Computed values

Q: What does rev-vdW-DF2//r2SCAN+rVV10 give for the removal of one surface atom as Al(g) on Al(110) + 1.1 N/nm² (adsorbed on the bare surface) (0.90 nm² slab cell) (remark: not checked against measurements; an upper bound)?
A: The energy required for removal at the least strongly held site found, any ligands being taken from the surface is 3.23 eV.

Q: What does ωB97M-V//ωB97X-D3(BJ) give for gaseous CrBr3 (name: chromium tribromide) (remark: a ground state's spin is unsure; spin-contaminated)?
A: The change in cation energy upon geometry optimization from the neutral structure is -0.16 eV.

Q: What does r2SCAN+rVV10 give for Sn(NMe2)4 adsorbed on amorphous HfO2 with 6.7 OH per nm² (coverage 0.84 per nm², intact) (remark: not checked against measurements; one small patch, and a learned potential made the glass; at best metastable, as a reacted form is lower in r2SCAN+rVV10; a bond of the surface opens)?
A: The adsorbate binding energy Eb (more negative = stronger binding) is -1.95 eV.

Task: estimate the PBEsol on rescaled r2SCAN geometries result for interstitial Cl in RhAl in Pm-3m (most stable site, Cl next to 2 Al and 4 Rh, Cl taken from HCl with release of H2) (remark: not checked against measurements; the small cell strains the interstitial, raising its energy).
Answer: E_sol (no ZPE) 7.62 eV and energy of dissolution (r2SCAN ZPVE included) 7.64 eV

Task: estimate the scalar-relativistic r2SCAN result for the Xe–Pt pair (neutral atoms, isolated) (minimum-energy electronic state among those found).
Answer: highest occupied orbital eigenvalue εH at 1.5 Å -5.91 eV, highest occupied orbital eigenvalue εH at 1.6 Å -5.83 eV, highest occupied orbital eigenvalue εH at 1.8 Å -5.76 eV, highest occupied orbital eigenvalue εH at 2 Å -5.55 eV, highest occupied orbital eigenvalue εH at 2.2 Å -5.01 eV and highest occupied orbital eigenvalue εH at 2.4 Å -4.65 eV

Q: What does PBE0-D3(BJ)//ωB97X-D3(BJ) give for the gas-phase ion-pair formation e⁻ + H2CN → CH2⁻ + N⁺ + e⁻ (parent molecule: methaniminyl radical) (remark: not checked against measurements)?
A: The thermochemical onset at 0 K is 20.58 eV.

Q: What does transition-state theory on ωB97M(2)//PBE0-D3(BJ) give for the gas-phase reaction CoI2 + SiH4 → CoHI + SiH3I (remark: not checked against measurements; the saddle lies below the separated products; spin-orbit coupling is treated only roughly; oxidative addition wasn't searched)?
A: The log10 of the pseudo-first-order rate coefficient (s⁻¹) at 200 °C under 100 Pa of the co-reactant is -5.6, the log10 of the pseudo-first-order rate coefficient (s⁻¹) at 300 °C under 100 Pa of the co-reactant is -3.9 and the log10 of the pseudo-first-order rate coefficient (s⁻¹) at 400 °C under 100 Pa of the co-reactant is -2.7.

Q: What does r2SCAN ΔSCF give for an In atom (with a share of the trapped electrons; neighbours O at 2.18, 2.25, 2.25 and 2.26 Å; nearest metal In at 3.08 Å; 1.91 Å from the defect) at an O vacancy holding one H (charge -1; as H on metal; the missing O was bonded to 3 In; nearest metals In at 1.8 Å, In at 1.9 Å, In at 2.2 Å, In at 3.5 Å and In at 3.5 Å) in amorphous In2O3 (remark: not checked against measurements; a learned potential made the glass; it may ionize in a larger cell; metals trap two of the electrons, and in HSE06 such forms are almost never as stable as charge +1; without the cell's charged background, about 0.2 eV higher per unit of positive charge)?
A: The In 3d chemical shift in binding energy, referenced to the average of all In sites in the defect-free film is -0.50 eV.

Task: estimate the r2SCAN+rVV10 result for a shorted capacitor of monoclinic (P21/c) Hf0.5Zr0.5O2 (001) between Si-ended CoSi2(001) electrodes (8 cation planes thick, ordered alloy, clamped to the polar phase's lattice, twofold axis a along the polar phase's long axis, fluorite-type CoSi2 strained to fit the film, abrupt single-domain model, planes counted from an interface, mean of both sides) (remark: not checked against measurements; the electrode is strained by up to 5.1%).
Answer: DOS at the Fermi level in cation layer 1 0.0655 per eV per cation, DOS at the Fermi level in cation layer 2 0.00365 per eV per cation, DOS at the Fermi level in cation layer 3 0.000335 per eV per cation and DOS at the Fermi level in cation layer 4 1.65e-05 per eV per cation

Q: What does r²SCAN give for F_O in amorphous In-Ga-Zn-O (In:Ga:Zn = 2:1:3) (charge -1, as a fluoride ion, with two electrons trapped near it, with F bonded to Zn at 2.01 Å, In at 2.21 Å, In at 2.27 Å) (remark: a learned potential made the glass; in a larger cell the conduction band may take its electrons)?
A: The highest harmonic vibrational frequency of the defect atoms (host fixed) is 359 1/cm and the AIM charge q(F) of that atom is -0.81 e.

Q: What does transition-state theory on optB88-vdW//r2SCAN+rVV10 give for Si3H8 adsorbed on dried amorphous SiO2 with 1.4 × 10¹⁴ free OH/cm² and strained, exposed surface Si (in-plane cell area 1.45 nm²) (remark: not checked against measurements; one patch of a glass that a learned potential made; the slab has a lower form)?
A: The activation energy of non-dissociative desorption at 250 °C (Arrhenius) is 0.66 eV, the 150 °C rate constant for desorption as the intact molecule, as log10(k/s⁻¹) is 9.2, the 250 °C rate constant for desorption as the intact molecule, as log10(k/s⁻¹) is 10.8, the 350 °C rate constant for desorption as the intact molecule, as log10(k/s⁻¹) is 11.8 and the 450 °C rate constant for desorption as the intact molecule, as log10(k/s⁻¹) is 12.5.

Q: What does r2SCAN with semicore states give for an O atom (bonded to 3 In and 1 Zn at 2.02 to 2.32 Å) in amorphous In-Ga-Zn oxide (In:Ga:Zn = 3:1:2) (defect-free, quenched sample 5) (remark: such values missed their lab check; a learned potential made the glass)?
A: The nuclear quadrupole coupling constant C_Q of ¹⁷O is 1.79 MHz.

Q: What does ωB97M-V//ωB97X-D3(BJ) give for the gas-phase dissociative electron attachment e⁻ + InMe3(NCMe) → InMe3⁻ + MeCN (NCMe: acetonitrile) (remark: not checked against measurements)?
A: The thermochemical onset at 0 K is 0.25 eV.

Q: What does harmonic transition-state theory on rev-vdW-DF2 give for the reaction Ta(CH3)3Cl2* + AlH2* → Ta(CH3)3Cl* + AlH2Cl* on Al-terminated Al3Ta(110) (remark: this method missed its lab check on barriers; the path may rise further; only an estimate, as no saddle converged)?
A: The log10 of the reverse rate constant in s⁻¹ at 300 °C, per site at unit coverages is -7.4.

Task: estimate the BEEF-vdW on rescaled rev-vdW-DF2 geometries result for Ge_Ti in TiSi2(111) (C54 phase, Si-terminated, site depth 1.0 Å) (lattice parameters a < b < c, Ge moves off the lattice site on relaxation) (remark: the same calculation in rev-vdW-DF2 missed its lab check on pure metals; the clean surface is partly reconstructed).
Answer: energy to replace one titanium atom with germanium using the elemental solids as reservoirs 2.18 eV and energy of segregation from the corresponding site 4.7 Å deep to this site (negative if favorable) -2.21 eV

Task: estimate the rev-vdW-DF2 result for SiHN(C(CH3)(NCH3))(CH3) adsorbed on Co(0001).
Answer: shortest N-Co distance (adsorbate N, surface Co) 2.00 Å, shortest Si-Co distance (adsorbate Si, surface Co) 2.20 Å, longest C-N bond length in the adsorbate 1.48 Å, C–C bond length in the adsorbate 1.50 Å, length of the N–Si bond in the adsorbed state 1.93 Å and length of the Si–H bond in the adsorbed state 1.51 Å